1T-niobium disulfide in P3̄m1 by r2SCAN+rVV10 (remark: doubtful: it includes the strain energy of another functional's geometry) -> energy difference ΔE with respect to the R3m phase 20.23 meV per atom
ClGaS in P3m1 by RPA@r2SCAN -> energy difference ΔE with respect to the R3m phase 1.21 meV per atom
zirconium diiodide (ZrI₂) in P3̄m1 by OFR2 (remark: doubtful: it includes the strain energy of another functional's geometry) -> energy difference ΔE with respect to the R3m phase 126.4 meV per atom
rock-salt InN in Fm-3m by GFN1-xTB (tight binding) -> energy difference ΔE with respect to the R3m phase 131.3 meV per atom
6H-silicon carbide, input structure: variant 1 in space group P63mc by DFT-PBEsol -> energy difference ΔE with respect to the R3m phase -0.21 meV per atom
HgS in P42/mnm by sX-LDA (remark: doubtful: it includes the strain energy of another functional's geometry) -> energy difference ΔE with respect to the R3m phase 35.88 meV per atom
Bi₂S₄Sr in R3̄m by DFT (LDA) (remark: doubtful: it includes the strain energy of another functional's geometry) -> energy difference ΔE with respect to the R3m phase -159.5 meV per atom